Computed values

Task: estimate the DFT (PBEsol) result for a (0 0 1)-oriented rock-salt scandium(III) nitride surface [Fm-3m] (film 17.9 angstroms in thickness).
Answer: average distance from each atom to its closest neighbor 2.206 Å, slab thickness between the outermost nuclei 15.56 Å and min. internuclear distance 2.165 Å

Q: What does DFT (PBE) give for the (110) surface of Ba2AgSb [Fm-3m] (14.8 Å film)?
A: The ionization energy is 2.95 eV.

Q: What does DFT (PBEsol) give for CoMn [R-3m] (remark: doubtful)?
A: The V/N is 10.2 Å3/atom.

Task: estimate the DFT (PBEsol) result for Co-site Pd (Pd_{Co}) in TaMoCo2 [Cmmm] (12.5% Pd-doped).
Answer: electronic density of states near the Fermi level (within about 0.4 eV) 0.929 states/eV per atom

Q: What does DFT (PBE) give for a neutral missing Si atom (v_{Si}) in magnesium metasilicate (MgSiO3) [C2/m] (cell size N_atoms = 30) (remark: doubtful: the moment doesn't fit the electron count, so bands are partly filled on this k-mesh)?
A: The computed largest gap near E_F is 3.594 eV and the computed energy separation between the highest filled and lowest empty states is 0.000 eV.
Measurements on undoped MgSiO3 (enstatite, Pbca) find a band gap of 8.8 eV (300 K, normal-incidence specular reflectance).

Task: estimate the DFT (PBE) result for ordered Mg0.75Zn0.25S0.75Te0.25 [Amm2].
Answer: Mg–neighbour distance averaged over the 4 closest atoms 2.538 Å

Q: What does r2SCAN meta-GGA give for Sc-site Zr (Zr_{Sc}) in La3ScGe3 [P-6m2] (1/4 substitution)?
A: The electronic density of states near the Fermi level (within about 0.4 eV) is 0.508 states/eV per atom.

Q: What does r2SCAN meta-GGA give for Te-site Sb (Sb_{Te}) in cubic mercury(II) telluride [F-43m] (25% Sb-doped)?
A: The computed energy separation between the highest filled and lowest empty states is 0.000 eV.

Task: estimate the DFT (PBE) result for a (11-20)-oriented ordered Hf0.5Zr0.5C surface [R-3m] (film 8.2 angstroms in thickness) (remark: doubtful: it includes the strain energy of another functional's geometry).
Answer: specific surface energy 3.46 J/m^2

Task: estimate the MACE-MPA-0 (machine-learned potential) result for HfZrNb2O8 [I-42m].
Answer: highest phonon frequency at q = 0 for the cell used in the calculation 675.0 cm⁻¹ and formation energy referenced to the P-4m2 phases of HfNbO4 and ZrNbO4 0.984 meV atom⁻¹

Task: estimate the DFT (PBE) result for ordered Ga0.5Al0.5As [Cm] (remark: doubtful: it includes the strain energy of another functional's geometry).
Answer: E_form -0.41 eV/atom

Task: estimate the r2SCAN meta-GGA result for a neutral interstitial H atom (H_{i}) in WMoC [I-4m2] (30-site supercell, all Δμ = 0 relative to the elemental phases).
Answer: ΔE_f 0.08 eV

Q: What does DFT (PBEsol) give for a (10-11)-oriented Sn4As3 surface [R-3m] (film 7.0 angstroms in thickness)?
A: The specific surface energy is 0.58 J/m^2.

Task: estimate the DFT (PBE) result for Au-site Pt (Pt_{Au}) in AuGa [Pnma] (25% Pt-doped).
Answer: lattice parameter a 6.123 Å, b 3.621 Å, length of lattice vector c 6.451 Å, average distance from the dopant site to its 10 nearest neighbors 2.807 Å and relative change in volume per atom -3.520 %

Task: estimate the DFT (PBEsol) result for PbCdTe2 [R-3m].
Answer: lattice parameter a 4.404 Å, length of lattice vector c 21.46 Å, density 7.945 g/cm^3, average distance from each atom to its closest neighbor 3.066 Å and min. internuclear distance 3.020 Å

Task: estimate the PET-OMat-S (machine-learned potential) result for Ge substituting for Al (site 1 of 2) in In4Al2As5Sb [P1] (1 in 4).
Answer: energy of substitution 1.18 eV